compound; space group; case; method; remark; result
amorphous InGaZnO4 (cooled at 270 K/ps); -; "O atom (bonded to 1 In and 2 Zn; to 2 In and 1 Zn without the defect; 2.15 Å from the defect) at an O vacancy (charge +2; the missing O was bonded to 2 In and 1 Zn; nearest metals Zn at 2.0 Å, In at 2.5 Å, In at 2.6 Å, Zn at 2.8 Å and Zn at 3.0 Å)"; HSE06 on r2SCAN geometries; "such values missed their lab check; a learned potential made the glass; includes a lasting rearrangement of the glass"; ¹⁷O quadrupolar coupling constant C_Q 6.35 MHz
O(2×2)/Ru(0001) surface with hcp-site O at 1/4 ML coverage; -; "C atom (bonded to H, 2 C and Co; one of 9 alike) of intact adsorbed CoCp2, surface concentration Γ = 0.99 nm⁻²"; r2SCAN+rVV10; -; "C–H bond length 1.08 Å; carbon–carbon bond length 1.43 Å; C–Co bond length 2.03 Å; z − z(top heavy atom of the adsorbate-free surface) 4.0 Å"
elementary step *MoOF4 + *AlH2 → *MoOF3 + *AlH2F on the Mo(110) surface; -; -; r2SCAN+rVV10//rev-vdW-DF2; this method puts whole depositions too far uphill; ΔE of reaction with adsorbates at infinite separation -1.35 eV
monoclinic HfO2; P2_1/c; point defect Co_i, charge +3, spin 1, about Ci symmetry, nucleus: Co with 4 O at 1.82 to 1.84 Å and 2 Hf at 2.59 Å, part of the defect and with the most spin; DD-PBE0 on HSE06 geometries; not checked against measurements; C_Q(⁵⁹Co) -87.3 MHz